Calculated properties

formula & space group & case & functional & remark & result & experiment \\
\hline
NiSi(010) surface step CH$_{3}$CH$_{2}$CHC(ad) → CH$_{3}$CHCHC(ad) + H(ad) (Ni/Si-terminated, cell edges b < a < c) & - & - & r2SCAN+rVV10//rev-vdW-DF2 & the same calculation in rev-vdW-DF2 missed its lab check & activation energy from the adsorbed reactant 0.78 eV & - \\
non-crystalline In–Ga–Zn oxide with [In]:[Ga]:[Zn] = 4:1:1 & - & O atom (bonded to 3 In; 2.20 Å from the defect) at an O vacancy holding one H (charge +1; as H on metal; the missing O was bonded to 4 In; nearest metals In at 2.0 Å, In at 2.1 Å, In at 2.2 Å, In at 2.8 Å and In at 3.7 Å) & r²SCAN & not checked against measurements; a learned potential made the glass; without the cell's charged background, about 0.2 eV higher per unit of positive charge; with the core hole its sign may differ & initial-state O 1s core-level binding energy shift relative to the O average in the defect-free film -0.19 eV; defect-induced initial-state shift in the O 1s binding energy of the same atom -0.27 eV & - \\
SiO$_{2}$(101) in the α-cristobalite phase functionalized with Si-H groups at 4.9 nm⁻² & - & reaction BuSH → SBu* + H* (by S-H scission, opening one of the surface's Si-O bonds; BuSH = butanethiol), cell footprint 1.63 nm², gas pressure set to 10 Pa & transition-state theory on ωB97M-V//r2SCAN+rVV10 & r2SCAN+rVV10 missed its lab check on sticking probabilities; the product can fall back, so it assumes a further step that takes 1 s; with estimated vibrations & log10 of the net rate per site in s⁻¹ at 150 °C, ignoring competing reactions -25.8; log10 of the net rate per site in s⁻¹ at 250 °C, ignoring competing reactions -23.5; log10 of the net rate per site in s⁻¹ at 350 °C, ignoring competing reactions -22.0; log10 of the net rate per site in s⁻¹ at 450 °C, ignoring competing reactions -20.8 & - \\
C$_{2}$H$_{2}$ on a β-Si$_{3}$N$_{4}$(0001) substrate with NH$_{2}$ and NH areal densities of 6.0 and 6.0 nm⁻², respectively & - & molecular adsorption, coverage 0.67 nm⁻² & r2SCAN+rVV10 & - & E$_{def}$(surface) 0.01 eV; E$_{def}$(adsorbate) 0.00 eV; adsorbate-surface interaction energy E$_{int}$ at the adsorbed geometry -0.27 eV; non-local van der Waals contribution to the adsorption energy -0.11 eV; change in zero-point energy upon adsorption 0.02 eV; maximum adsorbate vibrational wavenumber (harmonic approximation) 3486 cm^-1 & - \\
gas-phase ion-pair process e⁻ + ZrF(OH)$_{2}$ → ZrF(OH)⁺ + OH⁻ + e⁻ & - & - & PBE0-D3(BJ)//ωB97X-D3(BJ) & not checked against measurements & thermodynamic threshold (T = 0 K) 10.66 eV & - \\
CH$_{3}$NCH$_{2}$O(ads) → CH$_{3}$NCH$_{2}$(ads) + O(ads) on the Cu(111) surface & - & - & optB88-vdW//rev-vdW-DF2 & not checked against measurements & reaction energy at infinite separation of the adsorbed species 0.19 eV & - \\
Ru(0001) (clean surface) & - & S atom (bonded to H and C, and to 2 Ru of the surface) of intact adsorbed EtSH, adsorbed at an areal density of 0.99/nm² & PBEsol ΔSCF on r2SCAN+rVV10 geometries & its lab check passed, but had no case like this; at best metastable, as a reacted form is lower & S 2p3/2 core-level binding energy (CLBE, Fermi-level reference, aligned to one measured peak) 164.03 eV & - \\
non-crystalline In–Ga–Zn oxide with [In]:[Ga]:[Zn] = 10:1:1 & - & H atom (neighbours In at 1.89 Å (which has 5 O), In at 2.24 Å (4 O); nearest O at 2.71 and 2.80 Å) at an O vacancy holding two H (charge +2; as one H on metal and a hydroxyl; the missing O was bonded to 2 In, 1 Ga and 1 Zn; nearest metals In at 2.1 Å, Zn at 2.2 Å, In at 2.2 Å, Ga at 2.4 Å and Ga at 3.7 Å) & r²SCAN & such values missed their lab check, which had only other elements; a learned potential made the glass & ²H quadrupolar coupling constant (C_Q) 0.032 MHz; asymmetry η$_{Q}$ of the quadrupole coupling tensor 0.49 & - \\
Pd2Si & P-62m & (10-10) surface, outer planes as cut: Si/Pd/Pd/Si at depths of 0.0/0.3/1.5/1.9 Å & optB88-vdW//rev-vdW-DF2 & not checked against measurements & work function Φ 4.9 eV & Pd2Si (P-62m): work function = 5.1 eV (approximate mid-value of reported values) \\
underdense amorphous InGaZnO$_{4}$ of density 5.24 g/cm³ & - & O atom (bonded to 2 In and 1 Ga; 3.69 Å from the defect) at an O vacancy holding one H (charge -1; as H on metal; the missing O was bonded to 2 Ga and 1 Zn; nearest metals Ga at 1.4 Å, Ga at 1.4 Å, Zn at 1.9 Å, Ga at 3.8 Å and In at 3.8 Å) & LAK on r2SCAN geometries & such values missed their lab check; a learned potential made the glass; metals trap two of the electrons, and in HSE06 such forms are almost never as stable as charge +1 & ¹⁷O quadrupole coupling constant (C_Q) 4.78 MHz & - \\
gaseous AlH(SH)⁻ & - & anion of: hydrido(sulfanyl)aluminium & ωB97M-V//ωB97X-D3(BJ) & - & multiplicity of the electronic ground state 1 & - \\
polar orthorhombic (Pca21) Hf0.5Zr0.5O2 with Si on 6.25% of the cation sites and uncompensated vacancies on 1.56% of the O sites & - & stress-free, one quasi-random Hf15Zr15Si2O63 cell, single domain, axis 1 the long one and 3 along the polarization as counted from fluorite & r²SCAN & not checked against measurements; the polar phase is strongly distorted & piezoelectric strain coefficient d33,f of a laterally clamped film, along c -6.71 pm/V & - \\
cubic Pt$_{3}$Bi$_{2}$Se$_{2}$ & I2$_{1}$3 & structure optimized with r2SCAN & r2SCAN + SOC + Boltzmann transport with a constant mean free path & the same calculation in r2SCAN missed its lab check & initial slope dρ_H/dB of the ordinary Hall resistivity at 295 K (negative if electron-like) -5.05 ×10⁻¹⁰ m³/C & - \\
an extra Cl atom in amorphous WSi2 & - & in one cell, at the most stable site, with nearby atoms W 2.36, W 2.40, Si 2.82 Å away, without zero-point energy & RPBE on rescaled r2SCAN geometries & not checked against measurements; a site's energy may be too low, if the glass itself settled; a most stable site has a host atom moved to another place, and a lower one may have been missed; a learned potential made the glass & solution energy E$_{s}$ per dissolved atom at the energetically preferred site, from Cl$_{2}$ gas 0.76 eV & - \\
amorphous Ga2O3 & - & O atom (neighbours Ga at 1.84 Å (which has 4 O), Ga at 1.90 Å (5 O), Ga at 1.91 Å (5 O); 3.94 Å from the defect) at an O vacancy holding two H (charge 0; as two H on metals; the missing O was bonded to 3 Ga; nearest metals Ga at 1.7 Å, Ga at 1.9 Å, Ga at 2.1 Å, Ga at 2.9 Å and Ga at 3.2 Å) & LAK ΔSCF on r2SCAN geometries & not checked against measurements; a learned potential made the glass & O 1s core-level binding energy shift relative to the O average in the defect-free film 0.25 eV & - \\
Mo(110), with half a layer of O in threefold hollows (2×1) & - & surface Mo atom (bonded to 2 O and 10 Mo, and to O of the adsorbate; 1.1 Å below the adsorbate-free surface's top heavy atom) beside intact adsorbed RuCpEt(CO)2, coverage 0.89 per nm² & r2SCAN on r2SCAN+rVV10 geometries & - & Q$_{Bader}$ of Mo (ground state) 0.75 e; QTAIM charge of Mo in the presence of the core hole, including the hole's charge 0.29 e & - \\